YInSSe2 (space group R3m, #160)
functional: PBE+D3(BJ)
length of lattice vector a: 4.000 Å
length of lattice vector c: 27.64 Å
volumetric mass density: 5.121 g/cc
average nearest-neighbor distance: 2.707 Å
average interlayer spacing: 9.212 Å